Simulation summary

At the SCAN level, a neutral vacant P site (site 2 of 4) in InAlPSb (Cm) (32-atom supercell) (remark: doubtful: the moment doesn't fit the electron count, so bands are partly filled on this k-mesh) shows a net spin moment of the cell of 0.778 μB and a largest spin moment on one atom of 0.083 μB.
According to HSE06 hybrid DFT, the (010) face of Cs₂CaCd₂S₄ (C2/m) (slab thickness = 4.2 Å) has a theoretical band gap of 2.8 eV.